Calculated properties

When monoclinic Ag₂CdGeSeS₃ in Cm is calculated with HSE06 hybrid DFT, the theoretical bandgap is 1.42 eV.

When SrPd3O6 in Cmmm is calculated with r2SCAN meta-GGA, the theoretical bandgap is 0.00 eV.

When cubic Cs₂LiYBr₆ in Fm3̄m is calculated with HSE06 hybrid DFT, the theoretical bandgap is 5.28 eV. As measured, it has a band gap of 5.7 eV.

When tetragonal SrCl₂F₈ in I422 is calculated with HSE06 hybrid DFT, the theoretical bandgap is 5.41 eV.

When orthorhombic AuSc₃O₆ in Pbca is calculated with HSE06 hybrid DFT, the theoretical bandgap is 2.58 eV.

When trigonal SrIr₂P₂ in P3₂21 is calculated with HSE06 hybrid DFT, the theoretical bandgap is 0.62 eV.

We ran r2SCAN meta-GGA on SeO2 in P42/mbc and found that its theoretical bandgap is 4.04 eV.

When dmitryivanovite (CaAl₂O₄) is calculated with r2SCAN meta-GGA, the theoretical bandgap is 5.25 eV.